First-principles data

crystal & symmetry & theory & result \\
\hline
monoclinic C16H12Cl2OS & #4 & r2SCAN+rVV10 & electron mass (along b) 6.5 m_e; electron mass (at 9° from [101]) 40 m_e \\
tetragonal K2UWO6 & #139 & r2SCAN+U & electron mass (in the ab plane) 3.8 m_e; electron mass (along c) 1.6 m_e \\
triclinic Rb2SnTe3 & #2 & r2SCAN+rVV10 & electron mass (at 18° from c) 0.97 m_e; electron mass (at 18° from [11−1]) 1.2 m_e; electron mass (at 16° from [1−10]) 2.8 m_e \\
trigonal Rb2GdYS4 & #164 & r2SCAN+rVV10 & electron mass (in the ab plane) 0.64 m_e; electron mass (along c) 0.72 m_e \\
RbIn3S5 & P2/m & r2SCAN+rVV10 & electron mass (at 9° from c) 0.69 m_e; electron mass (across that direction) 0.44 m_e \\
monoclinic LiMoBr6 & #12 & r2SCAN+U+rVV10 & electron mass (at 6° from [10−1]) 0.46 m_e; electron mass (at 5° from [101]) 2.1 m_e; electron mass (along b) 11 m_e \\
monoclinic Sr3In2As4 & #12 & r2SCAN+rVV10 & electron mass (along b) 0.13 m_e; electron mass (at 17° from a) 0.95 m_e; electron mass (at 17° from the normal to the ab plane) 2.5 m_e \\
orthorhombic K2TaF7 & #62 & DFT (r2SCAN) & electron mass (along b) 8.7 m_e; electron mass (along a) 34 m_e \\